Calculated properties

Mg4CuGa (I422), +0.8% biaxial strain in the (110) plane
functional: r2SCAN-L
density of states within about 0.2 eV of the Fermi level: 0.359 states/eV per atom

monoclinic AgAuRh8 (No. 10)
functional: r2SCAN+SOC
density of states within about 0.2 eV of the Fermi level: 1.205 states/eV per atom

Fr2AgCl6 (Fm-3m)
functional: DFT-PBEsol
density of states within about 0.2 eV of the Fermi level: 0.530 states/eV per atom

Mg3NbAu4 (P4/mmm), +1% biaxial strain in the (001) plane
functional: revTPSS
remark: doubtful: the k-mesh, or the interpolation on it, may be too coarse
density of states within about 0.2 eV of the Fermi level: 0.418 states/eV per atom

cubic MoNb (No. 221)
functional: TPSS
density of states within about 0.2 eV of the Fermi level: 0.578 states/eV per atom
mean Fermi velocity: 8.458 10⁵ m/s

ZrTiVN3 (P3m1)
functional: DFT (LDA)
density of states within about 0.2 eV of the Fermi level: 0.496 states/eV per atom

Fe4Co2PdNi (P4mm), -1% uniaxial strain along [110]
functional: DFT-PBEsol
density of states within about 0.2 eV of the Fermi level: 0.935 states/eV per atom
spin polarisation near the Fermi level: -67.05 %
largest spin moment on one atom: 2.816 μB

hexagonal MoN2Ti (No. 194)
functional: LAK
density of states within about 0.2 eV of the Fermi level: 0.421 states/eV per atom

orthorhombic Lu4N4PdPt (No. 65)
functional: DFT-PBEsol
density of states within about 0.2 eV of the Fermi level: 0.116 states/eV per atom

tetragonal CoGe3Lu (No. 107)
functional: DFT (LDA)
density of states within about 0.2 eV of the Fermi level: 0.281 states/eV per atom

HoFe3Au2 (P6/mmm), on the lattice of HoFe3Cu2
functional: PBEsol+SOC
density of states within about 0.2 eV of the Fermi level: 1.672 states/eV per atom
largest spin moment on one atom: 3.433 μB
largest orbital moment on one atom, in size: 4.155 μB

tetragonal AsBaSr (No. 139)
functional: DFT-PBEsol
density of states within about 0.2 eV of the Fermi level: 0.414 states/eV per atom

trigonal Ni3SnZn2 (No. 164), [11-20], [0001] shear strain component = +2.4%
functional: DFT (LDA)
density of states within about 0.2 eV of the Fermi level: 0.508 states/eV per atom

CuScGaTe4 (P222)
functional: LAK
density of states within about 0.2 eV of the Fermi level: 0.605 states/eV per atom

orthorhombic Al3Ru3TaTi (No. 25)
functional: DFT-r2SCAN
density of states within about 0.2 eV of the Fermi level: 0.612 states/eV per atom

rhombohedral O6OsRhSr2 (No. 148)
functional: optB88-vdW
density of states within about 0.2 eV of the Fermi level: 0.317 states/eV per atom
spin polarisation near the Fermi level: 42.76 %
largest spin moment on one atom: 1.653 μB